| Compound | Symmetry | Theory | Magnetic moment per atom [μB per atom] |
|---|---|---|---|
| VTiO4 | P2/c | r²SCAN+U | 0.17 |